First-principles data

We ran DFT (r2SCAN) on a Re(C) center in Si₂CN₄ in Aea2 and found that its r_min(Re–N), charge state q = 0 is 1.74 angstrom, its Δr(Re) from the lattice site, q = 0 is 1.22 angstrom, its r_min(Re–N), charge state q = -1 is 1.76 angstrom, its Δr(Re) from the lattice site, q = -1 is 1.18 angstrom, its r_min(Re–N), charge state q = -2 is 1.76 angstrom and its Δr(Re) from the lattice site, q = -2 is 1.23 angstrom.